Simulation summary

Task: estimate the r2SCAN+rVV10 result for Pt(MeCp)Me3 adsorbed on a free sheet of graphene (coverage 0.77 per nm², intact).
Answer: shortest nonbonded distance from adsorbate H to surface C 2.65 Å